Calculated properties

1. α-Al2O3 (R-3c), In on Al's site, charge -1, spin 1/2, about C3 symmetry, nucleus: Al with 6 O at 1.82 to 1.99 Å, 3.74 Å from the atom with the most spin, mean of 3 alike: DD-PBE0 on HSE06 geometries (remark: this charge is never the stable one) aluminum-27 nuclear quadrupole coupling eQV_zz/h -3.65 MHz, local spin population from Voronoi analysis 0.001 electrons
2. aluminum nitride, N-on-Al antisite defect, charge -1, spin 1/2, about Cs symmetry, nucleus: Al with 4 N at 1.85 to 1.92 Å, 2.98 Å from the atom with the most spin, mean of 2 alike: r2SCAN on HSE06 geometries aluminum-27 nuclear quadrupole coupling eQV_zz/h 5.70 MHz, local spin population from Voronoi analysis 0.005 electrons